First-principles data

[PBE] WGeSn [#12] (remark: doubtful: it includes the strain energy of another functional's geometry): formation enthalpy = 0.29 eV atom⁻¹
[PBE+D3(BJ)] W₃NbSe₂Te₆ [#6]: formation enthalpy = -0.25 eV atom⁻¹